{"compound": "V₄Co₂C", "space_group": "Fd3̄m", "method": "DFT-r2SCAN", "μ_0M_s [T]": 0.56, "spin polarisation at the Fermi level [%]": 0.0}
{"compound": "CeUZn₂Sb₂O₂", "space_group": "P4mm", "method": "DFT-r2SCAN", "μ_0M_s [T]": 0.28, "spin polarisation at the Fermi level [%]": 78}
{"compound": "copper(II) tetrafluoroborate", "space_group": "C2/m", "method": "r2SCAN+U+rVV10", "μ_0M_s [T]": 0.093}
{"compound": "Gd₂MnCrO₆", "space_group": "P2₁/c", "method": "r2SCAN+U", "μ_0M_s [T]": 0.72}